Compound; Space group; System; Theory; Remark; Result
C at the Σ7(321)[-111] symmetric tilt GB in bcc Mo; -; interstitial, 1.08 solute atoms per nm²; PBEsol + Landauer transport; "the same calculation in r2SCAN missed its lab check on pure metals' clean boundaries; may not be converged"; "solute-induced increase in specific grain boundary resistance -0.002 fΩ m²; AR 0.736 fΩ m²; mean electron reflection probability 47.6 %; Landauer conductance per unit cross-sectional area 0.6461 ×10¹⁵ S/m²"
gaseous SnH2(iPr); -; name: dihydrido(isopropyl)tin; B2GP-PLYP-D3(BJ)//ωB97X-D3(BJ); not checked against measurements; "VIE 7.61 eV; adiabatic IP 6.87 eV; vertical electron affinity (VEA) 1.15 eV; adiabatic electron affinity EA_ad 1.76 eV; vertical detachment energy of the anion 2.17 eV"
amorphous InGaZnO4 quenched at 270 K/ps; -; "Ga atom (bonded to 4 O; 3.90 Å from the defect) at an O vacancy (charge 0; the missing O was bonded to 2 In and 1 Ga; nearest metals In at 1.7 Å, In at 1.8 Å, Ga at 2.4 Å, Ga at 3.5 Å and In at 3.7 Å)"; LAK on r2SCAN geometries; "such values missed their lab check; a learned potential made the glass; includes a lasting rearrangement of the glass"; ⁷¹Ga quadrupole coupling constant (C_Q) -13.9 MHz
removal of one neutral chlorine atom from SiCl3I⁺ in vacuum to leave SiCl2I⁺; -; -; ωB97M-V//ωB97X-D3(BJ); not checked against measurements; dissociation energy (T = 0 K) 2.43 eV
gaseous SnCp⁻; -; triplet, rearranged, anion of: (cyclopentadienyl)tin; ωB97M-V//ωB97X-D3(BJ); the singlet is spin-contaminated, so the true gap is probably about twice this; singlet–triplet splitting ΔEST (singlet minus triplet, no ZPE) 0.17 eV
bond scission of adsorbed SiH3SiH2SiH2 that gives SiH3SiH2* and SiH2* on Si-terminated MoSi2(112) with the tetragonal crystal structure; -; -; RPBE//rev-vdW-DF2; -; forward barrier Ea,fwd, referenced to the adsorbed reactant 0.72 eV
baddeleyite-type hafnium(IV) oxide; -; W_{Hf}, charge 0, spin 1, about C1 symmetry, nucleus: Hf with 7 O at 2.04 to 2.25 Å, 3.41 Å from the atom with the most spin, mean of 2 alike; DD-PBE0 on HSE06 geometries; "hardly checked against measurements for such a metal; the isotropic part lacks core polarization"; "isotropic hyperfine coupling constant of ¹⁷⁷Hf 8.61 MHz; ¹⁷⁷Hf anisotropic hyperfine parameter b (A∥ = a + 2b) 0.28 MHz"
Pca2₁ Hf0.5Zr0.5O2 with 3.12% Ca on cation sites, compensated by vacancies on 1.56% of O sites; -; (111) film at +2% biaxial strain, one quasi-random Zr16Hf15CaO63 cell, uniform polarization reversal with the polar and spacer layers swapping roles; r2SCAN+rVV10; not checked against measurements; "ΔE between final and initial polarization states, E_final − E_initial, with dopants kept on their original sites 10.3 meV per formula unit; spontaneous polarization Ps (half the switched charge along c) 44.9 μC/cm²; projection of the spontaneous electric polarisation onto the film normal 25.5 μC/cm²"
CdSe; P63mc; interstitial H at the I2 stacking fault on (0001), charge +1; DFT (r2SCAN); not checked against measurements; "minimum segregation energy over sites in the planar fault, for the side of the polar fault on which the defect has the lower energy, negative if bound to the fault 0.005 eV; minimum segregation energy over sites near the planar fault, for the side of the polar fault on which the defect has the lower energy, negative if bound to the fault -0.010 eV"
surface decomposition of CH2NH* to CH2N* + H* on the Si termination of TiSi2(111) in the C54 phase; -; -; harmonic transition-state theory on RPBE//rev-vdW-DF2; -; "log10(k1/s⁻¹), forward step, T = 200 °C 1.1; log10(k1/s⁻¹), forward step, T = 300 °C 3.2; log10(k1/s⁻¹), forward step, T = 400 °C 4.7; log10 of the reverse rate constant in s⁻¹ at 300 °C, per site at unit coverages 5.6; log10 of the reactive uptake coefficient per gas-surface collision at T = 300 °C -6.6"
Ge(001)-(2×1):H surface, apart from the reacting sites; -; "reaction GeH3* + H* → GeH2* + H2(g) (elimination from an adsorbed fragment; the group's H leaves with the other site's H) at the two atoms of one dimer (Ge-GeH3 and Ge-H), 2.56 nm² cell"; HSE06-D3(BJ)//r2SCAN+rVV10; "not checked against measurements; a lower path may exist; may be too high, as the path was followed without spin; the path's product lies well above the lowest"; ΔE‡_rev (adsorbed products) 0.40 eV
the gas-phase reaction NbCl4(NH2) → NbCl4 + NH2; -; -; a collision-limit estimate on r2SCAN-D4//PBE0-D3(BJ); not checked against measurements; "log10 of the upper-bound first-order rate constant (s⁻¹) in the high-pressure limit at 200 °C -12.3; log10 of the upper-bound first-order rate constant (s⁻¹) in the high-pressure limit at 300 °C -6.9; log10 of the upper-bound first-order rate constant (s⁻¹) in the high-pressure limit at 400 °C -3.2"
isolated neutral Ga–Ba atom pair; -; lowest electronic state found, relative to the separate atoms; scalar-relativistic ωB97M-V; not checked against measurements; "interatomic potential at 1.3 Å 59.20 eV; interatomic potential at 1.4 Å 41.01 eV; interatomic potential at 1.5 Å 28.51 eV; interatomic potential at 1.6 Å 19.88 eV; interatomic potential at 1.8 Å 9.714 eV; interatomic potential at 2 Å 4.702 eV"
rock-salt Al0.75Sc0.25N doped with 25 at.% Ga (cation basis); -; stress-free, one quasi-random Al24Sc12Ga12N48 cell; DFT (LDA); the same calculation in r2SCAN+rVV10 missed its lab check; ΔE vs. wurtzite (B4) 198.8 meV per formula unit
V_O defect in the interface region of a-SiO2 on a-InGaZnO4; -; 0.8 Å into the amorphous InGaZnO4 from interface 1, total charge +1, reaction: H in the O vacancy → the vacancy + H on a nearby anion; r2SCAN + harmonic transition-state theory; "one path at one site in one model; only H's modes are counted; no tunnelling; not checked against measurements"; "kH/kD for the forward reaction at 125 °C 2.4; kH/kD for the forward reaction at 400 °C 1.8"
gaseous AlMe2(NEtMe); -; name: (ethylmethylamido)dimethylaluminium; B2GP-PLYP-D3(BJ)//ωB97X-D3(BJ); not checked against measurements; adiabatic IP 7.61 eV
aq. reaction producing SiF(ONH2)(OSiH3)2 + SiH3(OH) from SiF(OSiH3)3 + NH2OH; -; undissociated molecules at 1 mol/L in pure water, no explicit solvent; PBE0-D3(BJ)/SMD//B3LYP-D4; checked against only a few measurements; ΔrG(25 °C) 22.7 kJ mol⁻¹
PPd5Zn; #123; r2SCAN structure; LAK + Boltzmann transport with a constant mean free path; not checked against measurements; "transverse orbital magnetoresistance Δρ/ρ at Bλ = 100 T nm (averaged over three axes) 1.1 %; transverse orbital magnetoresistance Δρ/ρ at Bλ = 1000 T nm (averaged over three axes) 34 %; orbital Δρ/ρ (B ∥ I, three-axis average, Bℓ = 100 T nm) 0.40 %; orbital Δρ/ρ (B ∥ I, three-axis average, Bℓ = 1000 T nm) 10 %"
pristine Au(111); -; ordered monolayer of the thiol C18H38S (R-SH → RS* + ½ H2, R = octadecyl), 4.58 molecules per nm², 1 per cell; optB88-vdW on rev-vdW-DF2 geometries; "not checked against measurements; without the metal adatoms that real thiolates bind; without the herringbone reconstruction"; energy change per molecule on reaction of the gas with the uncoated surface (negative if energy is released) -2.63 eV
wurtzite-structure AlN containing 25 at.% magnesium and 12.5 at.% vanadium relative to total cations; -; stress-free, one quasi-random Al30Mg12V6N48 cell; DFT (PBEsol); "the same calculation in r2SCAN+rVV10 missed its lab check; the gap is narrow, which makes responses unsure"; piezoelectric coupling coefficient kt^2 10.7 %
a-Al2O3 with an OH site density of 7.2 sites/nm²; -; "reaction Mo(MeCp)(CO)2(NO) → Mo(MeCp)(CO)(NO)* + CO (Mo(MeCp)(CO)2(NO) = dicarbonyl(methylcyclopentadienyl)(nitrosyl)molybdenum) at a full inhibitor layer of aniline (bound by aniline + OH* → C6H6N* + H2O; 4.5 per nm²), less one molecule per cell,, 1.11 nm² cell, gas at 10 Pa"; transition-state theory on optB88-vdW//r2SCAN+rVV10; "not checked against measurements; a higher saddle may lie on the way; from a constrained structure, not a true saddle; one patch of a glass that a learned potential made; the constraint may raise the top; the slab has a lower form; the true top may be higher; with estimated vibrations"; log k (base 10, k in s⁻¹) for the surface reaction from the adsorbed state at 250 °C -24.5
R3m InGaZnO4 with 25% of the In atoms replaced by Si (3.1×10²¹ cm⁻³); -; crystal with Ga and Zn in separate layers, periodic array of neutral dopants, at the undoped r2SCAN lattice, no spin-orbit coupling; LAK on r2SCAN geometries; not checked against measurements; "energy shift of the top of the valence band on doping, with the cores of the host atoms lined up 0.090 eV; band-unfolding weight of the VBM state 93 %; silicon character of the valence band edge 0.0 %; energy shift of the bottom of the conduction band on doping, with the cores of the host atoms lined up -0.207 eV; fraction of spectral weight preserved at the conduction band edge 94 %; silicon character of the conduction band edge 3.7 %"
Y-doped layered hexagonal Al0.75Sc0.25N (8.33% of cation sites, layers held flat); -; clamped to the wurtzite phase's (0001) plane at -1% biaxial strain, one quasi-random Al32Sc12Y4N48 cell; DFT (PBEsol); the same calculation in HSE06 missed its lab check; calculated bandgap energy (counting any defect levels) 1.4 eV
zinc at the Σ13 (31-40)[0001] symmetric tilt boundary of hexagonal close-packed Ru; -; one solute atom per 0.83 nm²; DFT (PBEsol); the same calculation in r2SCAN missed its lab check; solute binding energy at the most stable site relative to a substitutional site in bulk Ru, negative if bound -0.83 eV